Computed values

IrNb3 (Pm-3n), Pb substituting for Nb, 1 out of 24 / r²SCAN+SOC (remark: doubtful: it includes the strain energy of another functional's geometry) / substitution energy 1.87 eV
In2PBi (I-42d), As substituting for Bi, 1 out of 8 / r²SCAN+D3(BJ)-ATM / substitution energy -0.53 eV
Cd2Pb4Se3Te3 (Cm), In substituting for Pb (site 2 of 4), 1 out of 12 / DFT (r2SCAN) / substitution energy 0.44 eV
TiCo2Ga (Fm-3m), Zr substituting for Ti, 1 in 8 / DFT (r2SCAN) / substitution energy 0.55 eV
GaAu2Ba5 (Fmmm), Li substituting for Au, 1 out of 8 / BEEF-vdW (remark: doubtful: it includes the strain energy of another functional's geometry) / substitution energy 1.71 eV
GaV2C (P63/mmc), Au substituting for vanadium, 1 out of 16 / r²SCAN+rVV10 / substitution energy 3.74 eV
P4N6O (Pnnm), Sb substituting for P (next to 4 N), 1 out of 16 / DFT-LDA (remark: doubtful: it includes the strain energy of another functional's geometry) / substitution energy 4.56 eV
Zn2MgO3 (Amm2), Al substituting for Zn (site 3 of 4), 1 out of 8 / rVV10 / substitution energy -2.49 eV